First-principles data

| Formula | Symmetry | System | Theory | Calculated band gap [eV] |
|---|---|---|---|---|
| C26H34N4 | P-1 | pressure: 2 GPa | PBE0 | 2.9 |
| Cs2TlBr3 | Immm | - | CAM-B3LYP | 7.5 |